Compound  Method  Remark  Result
Sn0.59Zn0.25In0.09Ga0.07O1.67 glass  r²SCAN with HSE06's shift  a learned potential made the glass  index of refraction at 633 nm 2.083
Zr0.8La0.2O1.9 glass  r2SCAN  a learned potential made the glass  static k value 23.5
hafnium aluminum oxynitride glass (Al/(Hf+Al) = 0.33, N/(N+O) = 0.14)  r²SCAN+rVV10  a learned potential made the glass  gravimetric density 7.954 g cm⁻³; tensile modulus 151 GPa; mean coordination of the cations 5.62; average bond distance 2.035 Å; formation energy per atom (E_form) -3.27 eV/atom
amorphous Al58Sc34Hf8 oxide  r²SCAN+rVV10  a learned potential made the glass  gravimetric density 4.014 g cm⁻³; tensile modulus 148 GPa; mean coordination of the cations 5.16; average bond distance 1.955 Å; formation energy per atom (E_form) -3.46 eV/atom
glassy Co0.7B0.25W0.05  r2SCAN  a learned potential made the glass  gravimetric density 9.119 g cm⁻³; mean coordination number (MCN) 12.0; average bond distance 2.394 Å; formation energy per atom (E_form) 0.0334 eV/atom
Bi0.58Hf0.18Ti0.05Te0.19O1.71 glass  r²SCAN+rVV10  a learned potential made the glass  gravimetric density 7.845 g cm⁻³; tensile modulus 58.2 GPa; mean coordination of the cations 5.27; average bond distance 2.194 Å; formation energy per atom (E_form) -1.86 eV/atom
amorphous Si46N39C15 at 2.972 g/cm³  r²SCAN with HSE06's shift  a learned potential made the glass; this method failed a lab check: refractive index  index of refraction at 633 nm 2.395
Ge0.52Zr0.3Ta0.18O2.09 glass  r²SCAN with HSE06's shift  a learned potential made the glass  calculated Tauc-plot optical bandgap 5.16 eV; index of refraction at 633 nm 1.909
amorphous Al51Ba39Mg10 oxide  r²SCAN with HSE06's shift  a learned potential made the glass  calculated Tauc-plot optical bandgap 5.06 eV; index of refraction at 633 nm 1.725
amorphous germanium-tellurium-selenium (17 at.% Ge, 35 at.% Te and 48 at.% Se)  r²SCAN+rVV10  a learned potential made the glass  gravimetric density 4.799 g cm⁻³; tensile modulus 16.6 GPa; mean coordination number (MCN) 2.42; average bond distance 2.518 Å; formation energy per atom (E_form) -0.0489 eV/atom
Ge0.42Sb0.24Se0.23Te0.11 glass  r²SCAN+rVV10  a learned potential made the glass  gravimetric density 5.362 g cm⁻³; tensile modulus 37.2 GPa; mean coordination number (MCN) 3.15; average bond distance 2.611 Å; formation energy per atom (E_form) 0.0118 eV/atom
Te0.58Si0.28Se0.14 glass  r²SCAN+rVV10  a learned potential made the glass  gravimetric density 4.332 g cm⁻³; tensile modulus 14.2 GPa; mean coordination number (MCN) 2.60; average bond distance 2.522 Å; formation energy per atom (E_form) -0.0541 eV/atom